ScPd6Ge2 (P-62m) / r2SCAN+rVV10 / E_form -0.58 eV/atom
PtAgCu2Al6 (P3m1) / r²SCAN / volume per atom 15.7 Å³ per atom
Hf2Zr5C3N4 (R3m) / r²SCAN / computed VBM–CBM gap 0.00 eV
Cs2Rb2KCuSb2 (R-3m) / r²SCAN / computed VBM–CBM gap 1.22 eV
NbMo3Se7Te (P3m1) / r2SCAN+D3(BJ) / E_form -0.74 eV/atom
SrO4 (P2/m) / r2SCAN+D3(BJ) (remark: doubtful: two programs disagree under rev-vdW-DF2) / unit-cell edge length c 6.090 angstrom
YNiO2 (P4/mmm), cell parameters taken from LaNiO2 / HSE (remark: doubtful) / compression modulus 97 GPa
SbGaSe2Te (R3m), under 2 GPa pressure / r2SCAN+D3(BJ) / (V − V0)/V0 -4.669 %